Computed values

Within HSE, an interstitial hydrogen atom in CaAl₂SiO₆ (Cc, monoclinic) is found to have a (+/-) transition level above the valence band of 4.44 eV and a (+/-) transition level below the conduction band of 2.20 eV.
Carbon incorporated on the oxygen sublattice neighboring an interstitial fluorine atom in monoclinic ZrO₂ (P2₁/c, monoclinic) was studied in HSE (remark: C_O–F_i(+4) can rearrange into a lower defect; C_O–F_i(+3) can rearrange into a lower defect; C_O–F_i can rearrange into a lower defect), where its (4+/3+) transition level above the valence band equals 1.96 eV and its (4+/3+) transition level below the conduction band equals 3.25 eV.
A native tin interstitial in In₂SnO₅ (Cmcm, orthorhombic) was studied in r2SCAN with HSE06 band edges, where its (2+/+) double donor level above the valence band equals 2.80 eV, its (2+/+) double donor level below the conduction band equals 0.12 eV, its (+/0) donor level above the valence band equals 2.89 eV and its (+/0) donor level below the conduction band equals 0.03 eV.
Ba on Rb's site in CsRb2CdH5 (I4/mcm) was studied in DD-RSH-CAM (remark: further charges may be stable), where its (+/-) transition level above the valence band equals 4.35 eV and its (+/-) transition level below the conduction band equals 0.92 eV.
Carbon incorporated on the nitrogen sublattice neighboring magnesium incorporated on the silicon sublattice in β-Si₃N₄ (P6₃/m, hexagonal) was studied in PBE0 (remark: C_N–Mg_Si(+3) can rearrange into a lower defect; C_N–Mg_Si can rearrange into a lower defect), where its (3+/2+) triple donor level above the valence band equals 0.43 eV.
An interstitial titanium atom in Si was studied in r2SCAN with HSE06 band edges (remark: further charges may be stable), where its (2+/+) double donor level above the valence band equals 0.21 eV and its (2+/+) double donor level below the conduction band equals 0.94 eV. When Si (Fd-3m) is measured, the defect level above the valence band is 0.29 eV (for Ti, double donor, interstitial Ti, trap H180, apparent activation energy, DLTS) and the defect level above the valence band is 0.25 eV (for Ti, double donor, H180 level, usually assigned to interstitial Ti).
A native mercury interstitial in Hg₂P₂O₇·2H₂O (P1̄, triclinic) was studied in r2SCAN with HSE06 band edges (remark: further charges may be stable), where its (2+/0) transition level above the valence band equals 1.96 eV and its (2+/0) transition level below the conduction band equals 1.81 eV.
Within r2SCAN+rVV10 with HSE06 band edges, Cr on In's site in Ag2InAlSe4 (I-4) is found to have a (+/0) donor level above the valence band of 0.49 eV, a (+/0) donor level below the conduction band of 1.11 eV, a (0/-) acceptor level above the valence band of 1.29 eV and a (0/-) acceptor level below the conduction band of 0.32 eV.
Within HSE, a native barium interstitial in BaZn₂(PO₄)₂ (P2₁/c, monoclinic) (remark: further charges may be stable) is found to have a (2+/+) double donor level above the valence band of 4.97 eV and a (2+/+) double donor level below the conduction band of 1.14 eV.
Within HSE, fluorine incorporated on the oxygen sublattice in monoclinic LaTaO₄ (P2₁/c, monoclinic) (Wyckoff 4e, x = 0.16, y = -0.01, z = 0.14) (remark: further charges may be stable) is found to have a (+/0) donor level above the valence band of 5.03 eV and a (+/0) donor level below the conduction band of 0.00 eV.
Silicon incorporated on the hafnium sublattice neighboring tantalum incorporated on the hafnium sublattice in HfZrO₄ (Pc, monoclinic) (long-range-ordered alloy) was studied in HSE, where its (2+/+) double donor level above the valence band equals 0.78 eV, its (2+/+) double donor level below the conduction band equals 4.80 eV, its (+/-) transition level above the valence band equals 4.80 eV and its (+/-) transition level below the conduction band equals 0.79 eV.
Within HSE, a missing oxygen atom in high-temperature BaGeO₃ (4a site at (0.24, 0.1, 0.59)) (remark: further charges may be stable) is found to have a (2+/0) transition level above the valence band of 2.49 eV and a (2+/0) transition level below the conduction band of 2.99 eV.
Se vacancy in ZnIn2TeSe3 (P1) (site 1a at 0.65 0.62 0.75) was studied in r2SCAN+rVV10 with HSE06 band edges (remark: further charges may be stable), where its (2+/0) transition level above the valence band equals 0.23 eV, its (2+/0) transition level below the conduction band equals 1.43 eV, its (0/2-) transition level above the valence band equals 1.65 eV and its (0/2-) transition level below the conduction band equals 0.01 eV.
Within r2SCAN with HSE06 band edges, fluorine incorporated on the oxygen sublattice in TiNb₃O₆ (R3̄, rhombohedral) (at (0.08, 0.24, 0.17), Wyckoff 18f) is found to have a (+/0) donor level above the valence band of 1.31 eV and a (+/0) donor level below the conduction band of 0.05 eV.
Within HSE, silver incorporated on the hafnium sublattice in m-HfO₂ is found to have a (2-/3-) triple acceptor level above the valence band of 2.84 eV and a (2-/3-) triple acceptor level below the conduction band of 2.87 eV.
Sb vacancy in YNiSb (F-43m) was studied in HSE, where its (+/0) donor level above the valence band equals 0.41 eV and its (+/0) donor level below the conduction band equals 0.03 eV.